Ba2Sr3InGa5 (space group P-6m2)
functional: GGA-PBEsol
density of states within about 0.4 eV of the Fermi energy: 0.608 states/eV per atom

YScSe2 (space group P-3m1)
functional: HSE
density of states within about 0.4 eV of the Fermi energy: 0.462 states/eV per atom